Computed values

At the r2SCAN+rVV10 level, ordered W0.25Mo0.75Se2 [P-6m2, No. 187] (temperature: 300 K) shows a median heat-carrier speed in the most thermally conductive direction of 2.4 km/s and a median relaxation time τ of the heat carriers in the direction of maximum thermal conductivity of 36 ps. At the r2SCAN+U level, CoP2O6 [C2/c, No. 15] (temperature: 300 K) shows a median heat-carrier speed in the most thermally conductive direction of 2.8 km/s and a median relaxation time τ of the heat carriers in the direction of maximum thermal conductivity of 2.1 ps. According to r²SCAN, BiGa2S4 [P4/nnc, No. 126] (temperature: 600 K) has a median heat-carrier speed in the most thermally conductive direction of 2.4 km/s and a median relaxation time τ of the heat carriers in the direction of maximum thermal conductivity of 8.4 ps. At the r²SCAN level, CuAuS [Cmcm, No. 63] (temperature: 300 K) shows a median heat-carrier speed in the most thermally conductive direction of 2.3 km/s and a median relaxation time τ of the heat carriers in the direction of maximum thermal conductivity of 8.0 ps.